Simulation summary

* monoclinic KLiO6Ta2 (#5), neutral Ta vacancy (site 2 of 2), 30-atom supercell: DFT (PBEsol) (remark: doubtful) net spin moment of the cell 0.001 μB, largest spin moment on one atom 0.000 μB
* MgSiO3 (C2/m), neutral Mg vacancy, 30-atom cell: PBE+D3(BJ) net spin moment of the cell 2 μB, largest spin moment on one atom 0.582 μB
* trigonal C6PbSi5 (#156), Al substitutional on Si (site 3 of 5), on 1 of 15 sublattice sites: r2SCAN meta-GGA (remark: doubtful) net spin moment of the cell 0.280 μB, largest spin moment on one atom 0.044 μB
* vacancy-ordered double perovskite Cs2I6Pt, neutral Cs vacancy, 36-atom supercell: DFT (PBE) (remark: doubtful) net spin moment of the cell 0.000 μB, largest spin moment on one atom 0.000 μB
* CdHgTe2 (P3m1), neutral Cd-on-Te antisite (next to 1 Cd and 3 Hg), 36-atom cell: DFT (PBE) (remark: doubtful) net spin moment of the cell 0.132 μB, largest spin moment on one atom 0.017 μB
* KAlGeO4 (P31c), Bi substituting for Ge, 1 in 6: DFT (PBEsol) net spin moment of the cell 1 μB, largest spin moment on one atom 0.208 μB
* Ga2Al3Sb5 (R3m), neutral Sb vacancy (site 1 of 5), 30-atom cell: DFT (PBE) (remark: doubtful) net spin moment of the cell 0.333 μB, largest spin moment on one atom 0.033 μB
* cubic Hf5N8Si (#216), Al substitutional on Hf (6-fold site), 20% Al doping: SCAN net spin moment of the cell 0.968 μB, largest spin moment on one atom 0.114 μB
* GaInSe2, Cd substitutional on In in a sheet, 25% Cd doping: PBE+D3(BJ) (remark: doubtful: the moment doesn't fit the electron count, so bands are partly filled on this k-mesh) net spin moment of the cell 0.875 μB, largest spin moment on one atom 0.072 μB
* monoclinic Al2NbO8Ta (#8), neutral Al vacancy (site 1 of 2), 36-atom supercell: DFT-LDA net spin moment of the cell 3 μB, largest spin moment on one atom 0.490 μB
* defect chalcopyrite CdGa2Se4, Ge substitutional on Ga (site 1 of 2), on 1 of 10 sublattice sites: r2SCAN meta-GGA net spin moment of the cell 0.999 μB, largest spin moment on one atom 0.158 μB
* tetragonal HfO8Zr3 (#115), N substitutional on O (site 2 of 4), 6.25% N doping: DFT (PBE) net spin moment of the cell 1 μB, largest spin moment on one atom 0.517 μB
* Mg2Zn2S3Se (P3m1), Sb substituting for Se, 1 in 4: HSEsol (remark: doubtful: the k-mesh, or the interpolation on it, may be too coarse) net spin moment of the cell 0.000 μB, largest spin moment on one atom 0.000 μB
* Li4Zn4As3P (P-43m), neutral Li-on-Zn antisite, 24-atom cell: DFT (PBEsol) (remark: doubtful) net spin moment of the cell 0.354 μB, largest spin moment on one atom 0.026 μB
* trigonal MoSSe (#164), Cl substitutional on S, on 1 of 8 sublattice sites: DFT-LDA (remark: doubtful) net spin moment of the cell 0.000 μB, largest spin moment on one atom 0.000 μB
* wurtzite InP (#186), Ge substitutional on P, 25% Ge doping: DFT (PBEsol) (remark: doubtful) net spin moment of the cell 0.050 μB, largest spin moment on one atom 0.010 μB
* rutile-type F2V, neutral F vacancy, 24-atom supercell: DFT (PBE) net spin moment of the cell 24.97 μB, largest spin moment on one atom 2.806 μB
* tetragonal Ba3H12Li2Na2Sr (#115), Mg substitutional on Li, on 1 of 4 sublattice sites: PBE+D3(BJ) (remark: doubtful) net spin moment of the cell 0.307 μB, largest spin moment on one atom 0.007 μB
* MnSbSe2I (C2/m), Sn substituting for Sb, 16.7% Sn: DFT (PBEsol) net spin moment of the cell 29 μB, largest spin moment on one atom 4.199 μB
* wolframite-type MnMoO4, Ga substitutional on Mn, on 1 of 4 sublattice sites: vdW-DF-C09 (remark: not the ground state) net spin moment of the cell 14 μB, largest spin moment on one atom 4.069 μB
* cubic CrO4Re (#215), In substitutional on Cr, on 1 of 8 sublattice sites: DFT (PBEsol) net spin moment of the cell 32.98 μB, largest spin moment on one atom 3.126 μB
* trigonal As5GaIn5Sb (#156), neutral Ga vacancy, 48-atom supercell: PBE+D3(BJ) (remark: doubtful) net spin moment of the cell 0.961 μB
* monoclinic Ge3N8Sn3 (#6), neutral Ge vacancy (site 1 of 3), 28-atom supercell: DFT (PBEsol) net spin moment of the cell 4 μB, largest spin moment on one atom 0.713 μB
* antifluorite Li2O, neutral Li vacancy, 48-atom supercell: r²SCAN+rVV10 net spin moment of the cell 0.970 μB, largest spin moment on one atom 0.084 μB
* Na3Cl2I (P-3m1), Se substituting for I, under +2.4% of biaxial strain in the (0001) plane (on the ordered crystal's own axes), 1 in 4: PW91 (remark: doubtful) net spin moment of the cell 1 μB
* willemite-II N4Si3, Al substitutional on Si, 8.33% Al doping: DFT (PBE) net spin moment of the cell 1 μB, largest spin moment on one atom 0.034 μB
* rutile F2Mn, neutral Mn vacancy, 24-atom supercell: AM05 (remark: doubtful: the moment doesn't fit the electron count, so bands are partly filled on this k-mesh) net spin moment of the cell 3.482 μB, largest spin moment on one atom 4.010 μB
* trigonal AsBrCrLi (#156), neutral Cr vacancy, 36-atom supercell: DFT (PBE) net spin moment of the cell 21 μB, largest spin moment on one atom 2.897 μB
* orthorhombic AlH4Li (#35), neutral Al vacancy, +0.75% biaxial strain in the (110) plane, 48-atom supercell: vdW-DF net spin moment of the cell 3 μB, largest spin moment on one atom 0.529 μB
* 3R graphite (C), substitutional F impurity, on 1 of 32 sublattice sites: rev-vdW-DF2 net spin moment of the cell 0.942 μB, largest spin moment on one atom 0.104 μB
* YSc4Al2N7 (Cm), neutral Sc vacancy (site 4 of 4), 42-atom cell: DFT (PBE) (remark: doubtful) net spin moment of the cell 1.09 μB
* pyrite-type Se2Zn (#205), Br substitutional on Se, on 1 of 16 sublattice sites: PBE+D3(BJ) net spin moment of the cell 1 μB, largest spin moment on one atom 0.652 μB